[PBE] VHfO₄ in P2₁, monoclinic, under biaxial strain of +2% in the (010) plane: calculated bandgap = 0.00 eV
[r2SCAN] CoAg2Cu2 in R3m, +1.5% biaxial strain in the (0001) plane: density of states within about 0.2 eV of the Fermi energy = 0.464 states/eV per atom, degree of spin polarisation around E_F = -42.53 %, maximum spin magnetic moment on a single atom = 2.057 μB, average in-plane stress (σ_xx + σ_yy)/2 (tensile > 0) = 3.463 GPa
[PBE+D3] Cu₂MgSr₂Bi₂O₈ in I4/mmm, tetragonal (remark: doubtful): density of states within about 0.4 eV of the Fermi energy = 0.162 states/eV per atom
[PBE] Zr₂NbGeO₈ in P-4m2, tetragonal (remark: doubtful): density of states within about 0.4 eV of the Fermi energy = 0.206 states/eV per atom